Computed values

RPBE ΔSCF on r2SCAN+rVV10 geometries run on uncovered, distorted (100) face of TaN in its cubic phase, N atom (bonded to C and W) of intact adsorbed W(NtBu)2(NMe2)2, surface coverage 0.65 nm⁻² (remark: its lab check passed, but had no case like this; the thin slab distorts; the surface is metastable, as it has a lower form; the slab is probably too thin, so it may be 0.4 eV off; at best metastable, as a reacted form is lower; a bond of the surface opens) finished: N 1s BE (vs. EF, one-point calibration to experiment) = 396.86 eV, binding energy offset of the nitrogen 1s photoemission peak from the substrate's own peak = -1.59 eV